{"compound": "reaction Co(acac)2(g) + 2 SiH4(g) → CoSi2(s) + 2 CH3CCH(g) + C2H4(g) + 2 CO(g) + 3 H2(g) + 2 H2O(g)", "system": "acac: acetylacetonate", "method": "optB88-vdW//rev-vdW-DF2", "remark": "this method missed its lab check, putting depositions too far uphill", "reaction energy (electronic) [eV]": 4.69, "reaction free energy at 200 °C with each gas at 1 bar [eV]": -0.70, "reaction free energy at 300 °C with each gas at 1 bar [eV]": -1.73, "reaction free energy at 400 °C with each gas at 1 bar [eV]": -2.77}
{"compound": "gas-phase reaction CH3CH(CH3)CH2CH(CH3)CH3 → CH3CH(CH3)CH2CHCH3 + CH3", "method": "a collision-limit estimate on CCSD(T)//PBE0-D3(BJ) with Lindemann falloff", "remark": "not checked against measurements", "upper bound on the rate constant as log10(k/s⁻¹), 300 °C, 100 Pa N₂": -13.1}
{"compound": "monoclinic (P21/c) Hf0.5Zr0.5O2 with Sb on 12.5% of the cation sites and compensating vacancies on 3.12% of the O sites", "system": "stress-free, one quasi-random Hf14Zr14Sb4O62 cell", "method": "HSE06 on r2SCAN+rVV10 geometries", "remark": "not checked against measurements", "relative energy with respect to the ferroelectric Pca2_1 phase [meV per formula unit]": -47.7}
{"compound": "sublimation 1/2 Ga2(C8H15N2)2(Me)4(s) → GaC10H21N2(g) (C8H15N2 has SMILES CC(C)(C)N=C1CCC[N-]1)", "system": "molecular crystal, sp. gr. P21/c, Z(primitive) = 4, assumed isotypic with the Al analogue", "method": "r2SCAN-D4//rev-vdW-DF2", "remark": "the same calculation in rev-vdW-DF2 missed its lab check on differences between like compounds", "vibrationless sublimation energy Δ_subE at 0 K [kJ mol⁻¹]": 108.5, "enthalpy of sublimation at 298 K, estimated as the static sublimation energy minus 2RT [kJ mol⁻¹]": 103.5}
{"compound": "interstitial O in amorphous In-Ga oxide (In:Ga = 1:5)", "system": "at a site where it rests at charge 0 as a peroxide ion, with O bonded to Ga at 1.91 Å, Ga at 2.07 Å, and O bonded to Ga at 1.98 Å, Ga at 2.29 Å", "method": "HSE06", "remark": "a learned potential made the glass; not checked against measurements, and a related check on crystals missed; a single hole may be bound too weakly; one site in one model", "effective correlation energy U [eV]": -0.53}
{"compound": "hexagonal pentatitanium trisilicide", "space_group": "P6₃/mcm, no. 193", "system": "antisite Ti on the Si sublattice", "method": "r2SCAN + defect scattering theory", "remark": "not checked against measurements; only the initial slope, as a whole at.% may add far less", "orientationally averaged specific residual resistivity (dilute limit) [μΩ cm per at.%]": 88.7, "residual resistivity increase per at.% of defects along [100], dilute limit [μΩ cm per at.%]": 116, "c-axis residual resistivity per atomic percent in the dilute limit [μΩ cm per at.%]": 34.0}
{"compound": "(2×1)-reconstructed Si(100) surface with one Si–OH and one Si–H per dimer, all Si–OH on the same side of the row", "system": "N atom (bonded to 2 C and Ta; N-C 1.45 to 1.46 Å, N-Ta 1.98 Å) of intact adsorbed Ta(NMe2)5, coverage 0.85 × 10¹⁴ cm⁻²", "method": "HSE06 ΔSCF on r2SCAN+rVV10 geometries", "remark": "its lab check passed, but had no case like this", "N 1s XPS peak position on a binding-energy scale zeroed at the adsorbate-free surface's vacuum level and calibrated with one measured line [eV]": 402.73}
{"compound": "monoclinic indium gallium zinc oxide", "space_group": "P2/m, no. 10", "system": "substitutional Sn on the Ga site, Ga and Zn ordered in rows, charge +1, atom: Ga with 5 O at 1.88 to 2.25 Å, 3.2 Å from the defect", "method": "r2SCAN", "QTAIM atomic charge of Ga in the ground state [e]": 1.92, "change in Ga Bader charge relative to the perfect crystal [e]": -0.01}
{"compound": "NiAl(110) (clean surface)", "system": "surface Ni atom (bonded to 6 Al and 3 Ni, and to P of the adsorbate; 0.2 Å below the adsorbate-free surface's top heavy atom; one of 2 alike) beside reacted PCl3 (split into P (on Al and Ni) and 3 × Cl (on Al and Ni)), coverage 1.08 × 10¹⁴ cm⁻²", "method": "RPBE ΔSCF on r2SCAN+rVV10 geometries", "remark": "its lab check passed, but had no case like this; other products may be lower", "Ni 2p3/2 BE (vs. EF, one-point calibration to experiment) [eV]": 852.82, "XPS chemical shift of Ni 2p3/2 from the substrate component [eV]": -0.05}
{"compound": "splitting of Ni(PF₃)₃* into Ni(PF₃)₂* and PF₃* on the NiSi₂(111) surface with silicon as the outermost layer", "method": "optB88-vdW//rev-vdW-DF2", "remark": "this method puts whole depositions too far uphill", "ΔEr (each adsorbed species calculated separately) [eV]": -0.01}
{"compound": "monoclinic zirconium oxide", "space_group": "P2₁/c, no. 14", "system": "substitutional Ti on the Zr site, -2 charge state, S = 1, near-C1 symmetry", "method": "HSE06", "sum of O atomic spin populations [electrons]": 0.26, "sum of Ti atomic spin populations [electrons]": 1.58, "sum of Zr atomic spin populations [electrons]": 0.15}
{"compound": "monoclinic HfO2", "space_group": "P21/c", "system": "interstitial Ru, net spin 0 μB at charge 0 and 1 μB at charge -1, in a metastable form at charge 0", "method": "DD-r2SCAN + one-dimensional multiphonon theory with HSE06 coupling", "remark": "a lower electronic state was found; one charge is never the lowest (negative U); from an extrapolated curve; such values missed their lab check badly, and real capture can be far faster", "electron capture cross section by direct multiphonon emission at 300 K for the defect in charge state 0 [cm²]": 4.8e-15}